Simulation summary

Formula	System	Functional	Remark	Segregation energy from a substitutional site in bulk RhAl (negative if bound) (most stable site) [eV]
RhAl (CsCl prototype), Σ3 (111)[1-10] symmetric tilt grain boundary, P on Al site	solute coverage of one atom per 0.61 nm²	PBEsol	not checked against measurements	-1.30
P substituting for Al at the coincidence interface of RhAl(110) with O-terminated α-quartz SiO2(0001)	one solute atom per 1.25 nm², matched at 10:6 surface cells, rotated by 0°, SiO2 strained by 0.9% and -1.1%	PBEsol	not checked against measurements; an idealized interface, with no sites tried inside the SiO2; the partner has distorted	-1.60